DFT results

| compound | symmetry | system | experiment | functional | result |
|---|---|---|---|---|---|
| Co | Im-3m | - | a = 2.827 Å (bcc) | DFT-PBE | ⟨d_NN⟩ 2.437 angstrom; a-axis length 2.814 angstrom; avg. NN distance at the Co site (8 neighbors) 2.437 angstrom |
| Mo1 Te2 | - | sheet | - | DFT-PBE | ⟨d_NN⟩ 2.735 angstrom; thickness excluding van der Waals radii 3.619 angstrom; a-axis length 3.553 angstrom; avg. NN distance at the Mo site (6 neighbors) 2.735 angstrom |